As1 La2 O2 P1 Pd2 (P4mm, No. 99), Si_As defect, substituted fraction x = 1/4 | r2SCAN+SOC | DOS within ~0.4 eV of E_F 0.356 states/eV per atom
VPt8 (I4/mmm), (110) surface, 5.9 Å film | GGA-PBEsol | surface energy γ 2.07 J/m2
RbIO3 (Pmn21), (100) surface, 12.6 Å film | HSE06 hybrid DFT | VBM depth below vacuum 6.73 eV
Hf1 S2 Se2 Ta1 (Cm, No. 8), 2D form, layer count 1 | HSEsol | calculated energy gap 0.00 eV
C1 Mg1 O3 (P321, No. 150), neutral V_Mg defect (site 1 of 2), supercell size: 45 atoms | DFT-LDA | calculated largest gap near E_F 4.724 eV | calculated E_gap (HOMO-LUMO) 0.000 eV
(010)-oriented Ag1 Ca4 Cu1 N2 surface (Amm2, No. 38), thickness t = 8.8 Å | HSE06 hybrid DFT | electron work function 2.98 eV
Ru1 Ta6 W5 (Immm, No. 71), neutral Ru_W defect (site 3 of 3), 24-site supercell, all Δμ = 0 relative to the elemental phases | SOGGA (remark: doubtful: it includes the strain energy of another functional's geometry) | E_form -0.67 eV
CuAuF5 (C2/c), neutral F vacancy (next to 1 Au), 28-atom cell | HSE06 hybrid DFT (remark: doubtful) | calculated largest gap near E_F 2.237 eV | calculated E_gap (HOMO-LUMO) 2.237 eV | total magnetic moment per cell 3 μ_B | maximum local spin moment 0.839 μ_B
(11-20)-oriented Bi2 La1 Y1 surface (R-3m, No. 166), thickness t = 6.8 Å | TM | DOS within ~0.2 eV of E_F 0.540 states/eV per atom
(100)-oriented Cr1 Mo1 W1 surface (P4/nmm, No. 129), thickness t = 7.6 Å | HSE06 hybrid DFT | calculated energy gap 0.00 eV
HfIrRhSn (I-4m2) | optB88-vdW (remark: doubtful: it includes the strain energy of another functional's geometry) | E_f -0.58 eV/atom
In1 Ti3, (10-10) slab, thickness ~10 Å, Sn replacing the outermost In atoms | PBEsol+DMFT | long-time d-shell moment in the paramagnet (maximum over sites) 0.674 μ_B | highest instantaneous on-site magnetic moment of the d electrons 1.790 μ_B | mass enhancement m*/m 1.420